Calculated properties

When the reaction O-H* + SiMe3(OMe) → O-SiMe2(OMe)* + CH4 (first ligand exchange) on amorphous SiO2 with an areal OH density of 4.1 groups/nm² (1.45 nm² cell) is calculated with rev-vdW-DF2//r2SCAN+rVV10 (remark: r2SCAN+rVV10 missed its lab check on barriers; a higher saddle may lie on the way; one patch of a glass that a learned potential made; the reference surface relaxed to a lower form), the energy barrier measured from the adsorbed state is 1.69 eV, the transition-state energy relative to the separated reactants is 0.73 eV, the Ea,rev (from adsorbed products) is 2.52 eV and the overall kinetic barrier for reaction and desorption (largest cumulative climb between any state and a later one) is 1.69 eV.
When the reaction O-H* + O-GaMe2* → (O)2GaMe* + CH4 (later ligand exchange; following O-H* + GaMe3 → O-GaMe2* + CH4; the grafted Ga is bonded to two O of the surface) on amorphous InGaZnO4 with 6.9 OH per nm² (1.16 nm² cell) is calculated with rev-vdW-DF2//r2SCAN+rVV10 (remark: r2SCAN+rVV10 missed its lab check on barriers; one patch of a glass that a learned potential made; other bonds change too), the reaction barrier is 1.23 eV, the Ea,rev (from adsorbed products) is 0.92 eV and the overall kinetic barrier for reaction and desorption (largest cumulative climb between any state and a later one) is 1.41 eV.
When the reaction Si-O + H2O → Si-OH + H-O of one molecule with one Si-O bond in amorphous HfSiO4 (at one 1.62 Å bond picked as typical, with the attacked Si bonded to 4 O, and the leaving O to 2 Si at an angle of 140° to the bond) is calculated with rev-vdW-DF2 on r2SCAN+rVV10 geometries (remark: barely checked against measurements; a learned potential made the glass; other bonds change too; probably about 0.2 eV too low, to judge by coupled cluster on molecules; the search is unsure in glasses with a metal; the highest of 2 saddles; includes the molecule's move from another atom, where it may react more easily), the activation energy Ea from the lowest-energy pre-reaction state at the bond is 2.61 eV.
When the ligand transfer O* + BF3 → O-BF2* + F*, which hands F to a top Mo atom (originally bonded to 6 O) on clean α-MoO3(010) (1.29 nm² cell) is calculated with HSE06-D3(BJ)//r2SCAN+rVV10 (remark: not checked against measurements; a structure isn't fully relaxed; no saddle was found; the slab may be too thin), the energy barrier from the adsorbed state is 0.65 eV and the overall activation barrier (maximum energy increase from any state to a subsequent one) is 0.65 eV.
We ran optB88-vdW//r2SCAN+rVV10 on the reaction SiMe2(NMe2)2 → C6H17N2Si* + H* (by C-H scission; SiMe2(NMe2)2 = bis(dimethylamino)dimethylsilane) on pristine Co(0001) (0.84 nm² cell) (remark: r2SCAN+rVV10 missed its lab check on barriers; crowded by its periodic images) and found that its reaction barrier from the adsorbed state is 0.70 eV and its transition-state energy relative to the separated reactants is -0.53 eV.
When the reaction N-H* + MoO2Cl2 → N-MoO2Cl* + HCl (first ligand exchange) on Si(100) (2×1) dimer surface, one NH2 and one H per dimer, NH2 on the same-side atom of successive dimers (1.18 nm² cell) is calculated with RPBE//r2SCAN+rVV10 (remark: r2SCAN+rVV10 missed its lab check on barriers), the energy barrier measured from the adsorbed state is 0.59 eV, the transition-state energy relative to the separated reactants is 0.65 eV, the activation energy of the reverse reaction starting from an intermediate is 0.28 eV and the overall kinetic barrier for reaction and desorption (largest cumulative climb between any state and a later one) is 0.65 eV.
We ran r2SCAN+rVV10 on the reaction Si2H6(g) + H* → SiH3* + SiH4(g) (exchange with a surface group; the molecule's Si atom gives one of its own H atoms to the leaving group, and takes the surface's) at a surface Ge atom on H-covered Ge(110) (1.36 nm² cell) (remark: not checked against measurements) and found that its energy barrier measured from the adsorbed state is 1.73 eV, its transition-state energy relative to the separated reactants is 1.50 eV, its Ea,rev (from adsorbed products) is 2.01 eV and its overall kinetic barrier for reaction and desorption (largest cumulative climb between any state and a later one) is 1.73 eV.
When the reaction Cl* + H* → HCl(g) (recombinative desorption) at the two atoms of one dimer (Ge-Cl and Sn-H) on Ge(001)-(2×1) with all other surface sites capped by H (2.56 nm² cell) is calculated with HSE06-D3(BJ)//r2SCAN+rVV10 with a ωB97M-V cluster correction (remark: r2SCAN+rVV10 missed its lab check on barriers), the reaction barrier is 1.87 eV, the Ea,rev (from adsorbed products) is 0.38 eV and the overall kinetic barrier for reaction and desorption (largest cumulative climb between any state and a later one) is 1.87 eV.
We ran rev-vdW-DF2//r2SCAN+rVV10 on the reaction O-H* + MoOF4 → O-MoOF3* + HF on TiN(111), with a full layer of O in the places of the next N, and H on one O in three (0.93 nm² cell) (remark: r2SCAN+rVV10 missed its lab check on barriers; crowded by its periodic images; the adsorbed molecule is an ion) and found that its reaction barrier from the adsorbed state is 0.39 eV.
We ran optB88-vdW//r2SCAN+rVV10 on the reaction N-H* + Hf(NEtMe)4 → N-Hf(NEtMe)3* + HNEtMe (Hf(NEtMe)4 = tetrakis(ethylmethylamido)hafnium) at a full inhibitor layer of acetylacetone (enol) (bound by Hacac + NH2* → C5H7O2* + NH3; 3.4 per nm²), less one molecule per cell, on a-Si3N4 slab terminated by NH2 (4.3 nm⁻²) and NH (4.3 nm⁻²) (1.16 nm² cell) (remark: not checked against measurements; crowded by its periodic images; from a constrained structure, not a true saddle; its edge-sharing tetrahedra may be unusually reactive; one patch of a glass that a learned potential made; the slab has a lower form) and found that its reaction barrier from the adsorbed state is 2.54 eV.
We ran rev-vdW-DF2//r2SCAN+rVV10 on the ligand transfer F* + SiCl2(CH3)2 → Cl* + SiFCl(CH3)2, which hands Cl to a top In atom (originally bonded to 6 F) on InF3(01-12) surface (1.17 nm² cell) (remark: r2SCAN+rVV10 missed its lab check on barriers) and found that its energy barrier from the adsorbed state is 0.17 eV, its transition-state energy relative to the separated reactants is -0.21 eV, its reverse activation barrier relative to the adsorbed products is 0.89 eV and its overall barrier height with desorption, max(Ej − Ei) for state j after state i is 0.32 eV.
When the reaction Al-O + NH3 → Al-NH2 + H-O of one molecule with one Al-O bond in amorphous Al2O3 (at one 1.83 Å bond picked for a low transition state, with the attacked Al bonded to 5 O, and the leaving O to 3 Al at angles of 118° and 148° to the bond) is calculated with PBE0-D3(BJ) on r2SCAN+rVV10 geometries (remark: barely checked against measurements; a learned potential made the glass; other bonds change too; probably about 0.2 eV too low, to judge by coupled cluster on molecules; the search is unsure in glasses with a metal), the activation energy Ea from the lowest-energy pre-reaction state at the bond is 0.82 eV.
When the reaction MoOCl4 → MoOCl3* + Cl* on OH-terminated disordered RuO2 layer on Ru(0001) at 3.8 OH/nm², modelling native ruthenium oxide (1.57 nm² cell) is calculated with rev-vdW-DF2//r2SCAN+rVV10 (remark: r2SCAN+rVV10 missed its lab check on barriers; a lower path may exist; a structure isn't fully relaxed; includes a rearrangement of the surface; its electronic state is in doubt; one patch of a glass that a learned potential made), the reaction barrier from the adsorbed state is 0.90 eV.
We ran rev-vdW-DF2//r2SCAN+rVV10 on the reaction Hacac → acac* + H* (by O-H scission; Hacac = acetylacetone (enol)) on pristine W(110) (1.13 nm² cell) (remark: r2SCAN+rVV10 missed its lab check on barriers) and found that its reaction barrier from the adsorbed state is 0.87 eV and its transition-state energy relative to the separated reactants is -1.73 eV.
We ran rev-vdW-DF2//r2SCAN+rVV10 on the reaction GeH4(g) → GeH3* + H* (dissociative adsorption) at the two atoms of one dimer (bare Si and bare Si) on clean Si0.75Ge0.25(001)-(2×1) (2.41 nm² cell) (remark: r2SCAN+rVV10 missed its lab check on barriers; one random arrangement of the alloy) and found that its energy barrier measured from the adsorbed state is 0.50 eV, its transition-state energy relative to the separated reactants is 0.01 eV, its reverse barrier is 2.12 eV and its effective energy barrier (largest climb from any state to any later state on the path) is 0.50 eV.
We ran rev-vdW-DF2//r2SCAN+rVV10 on the reaction Ru(chd)(CO)3 → Ru(chd)(CO)2* + CO* (with further changes of bonds; Ru(chd)(CO)3 = tricarbonyl(1,3-cyclohexadiene)ruthenium) on bare (001) face of TiSi2 in the C54 structure (Strukturbericht notation) (1.57 nm² cell) (remark: r2SCAN+rVV10 missed its lab check on barriers; includes a rearrangement of the surface; other bonds change too; the adsorbed molecule has a nearly broken bond; the slab has a lower form) and found that its reaction barrier from the adsorbed state is 0.73 eV.
When the etch step HBr(g) → Br (on 1 Ni) + H (on 1 O) (HBr splitting its H-Br bond, starting over Ni and O) on NiO (100) surface, no adsorbates (1.38 nm² cell) is calculated with r2SCAN+rVV10 (remark: not checked against measurements; no Hubbard U; no saddle was found), the barrier height measured from the initial state of the reaction path is 0.00 eV.
We ran r2SCAN+rVV10 on the reaction H* + H* → H2(g) (recombinative desorption) at neighbouring atoms of two dimers in one row (Ge-H and Ge-H) on otherwise clean Ge(001)-2×1, with one As atom as the first atom's partner in its dimer (2.56 nm² cell) (remark: this method missed its lab check on barriers) and found that its reaction barrier is 1.63 eV and its Ea,rev (from adsorbed products) is 0.37 eV.
When the etch step HF(g) → F (on 1 Zn) + H (on 1 O) (HF splitting its H-F bond, starting over Zn and O) on bare (10-10) surface of wurtzite ZnO (1.34 nm² cell) is calculated with r2SCAN+rVV10 (remark: not checked against measurements; no saddle was found), the forward barrier from the starting geometry of the path is 0.00 eV.
We ran HSE06-D3(BJ)//r2SCAN+rVV10 on the reaction SiH2Cl2(g) + H* → SiH2Cl* + HCl(g) (exchange with a surface group; the two bonds swap partners) at a surface Si atom at a step's edge on H-covered 4H-SiC(000-1) with bilayer steps (2.62 nm² cell) (remark: not checked against measurements; a higher saddle may lie on the way) and found that its energy barrier measured from the adsorbed state is 2.45 eV, its transition-state energy relative to the separated reactants is 1.92 eV, its Ea,rev (from adsorbed products) is 1.55 eV and its overall kinetic barrier for reaction and desorption (largest cumulative climb between any state and a later one) is 2.45 eV.
When the reaction Hf(NMe2)4 → Hf(NMe2)3* + NMe2* (with further changes of bonds; Hf(NMe2)4 = tetrakis(dimethylamido)hafnium) on hydroxylated monoclinic HfO2(-111), with 2.3 terminal OH and 2.3 bridging OH per nm² (1.31 nm² cell) is calculated with r2SCAN+rVV10 (remark: this method missed its lab check on barriers), the reaction barrier from the adsorbed state is 0.84 eV and the transition-state energy relative to the separated reactants is -2.28 eV.
We ran ωB97M-V//r2SCAN+rVV10 on the reaction OH* + EtSH → SEt* + H2O (surface group's replacement) on hydroxylated h-La2O3(0001) with 10.0 OH/nm² (1.20 nm² cell) (remark: not checked against measurements; a barrierless path may exist; a higher saddle may lie on the way; a lower path may exist; the product isn't quite the equation's; the saddle covers only a later part of the step) and found that its activation barrier relative to an intermediate is 0.03 eV, its transition-state energy relative to the separated reactants is -0.76 eV, its activation energy of the reverse reaction starting from an intermediate is 0.11 eV and its overall kinetic barrier for reaction and desorption (largest cumulative climb between any state and a later one) is 0.54 eV.
When the reaction C6H6N* + H2O → aniline + OH* at a full inhibitor layer of aniline (bound by aniline → C6H6N* + ½ H2; 1.9 per nm²) on pristine Ru(0001) (1.57 nm² cell) is calculated with r2SCAN+rVV10 (remark: this method missed its lab check on layers' densities and losses), the reaction barrier from the adsorbed state is 0.08 eV, the transition-state energy relative to the separated reactants is -0.90 eV, the energy change of reaction from isolated reactants to adsorbed products is -1.00 eV, the energy of the separated products relative to the separated reactants is 2.12 eV, the energy of the separated products relative to the separated reactants, with surface annealing is 1.93 eV and the E_des of the gaseous product is 3.12 eV.
When the reaction AsH3(g) → AsH2* + H* (dissociative adsorption) at the two atoms of one dimer (bare Si and bare Si) on clean Si(001)-2×1, with one P atom just under the site (2.36 nm² cell) is calculated with r2SCAN+rVV10 (remark: this method missed its lab check on barriers; a lower path may exist; the adsorbed state is at another site), the energy barrier measured from the adsorbed state is 0.56 eV.